Simulation summary

harmonic transition-state theory on r²SCAN+rVV10//rev-vdW-DF2 run on the reaction CF2O* → CFO* + F* on Rh(100) (remark: the same calculation in rev-vdW-DF2 missed its lab check on barriers) finished: log₁₀ of the forward rate constant k_f (s⁻¹) at 200 °C = 11.8, log₁₀ of the forward rate constant k_f (s⁻¹) at 300 °C = 12.0, log₁₀ of the forward rate constant k_f (s⁻¹) at 400 °C = 12.2, log₁₀(k_−1/s⁻¹), reverse step, per site with θ = 1 for each reacting adsorbate, T = 300 °C = 2.7, log10 γ at 300 °C, γ = reaction probability per gas-surface collision = 0.0